Calculated properties

Q: What does r2SCAN+U give for orthorhombic manganese fluosilicate in Pnn2, #34?
A: The enthalpy of formation is -3.26 eV per atom.